Computed values

ordered InP0.5Sb0.5 [P-4m2] / DFT (PBE) / bulk modulus 46 GPa
HfSnSi2O8 [P2] / MACE-MPA-0+D3(BJ) (machine-learned potential) / bulk modulus 192 GPa
Ga3Al3P4As2 [Pmm2] / GFN1-xTB (tight binding) / bulk modulus 63 GPa
SnSTe [F-43m], using the MoSTe cell parameters / DFT (PBEsol) / bulk modulus 107 GPa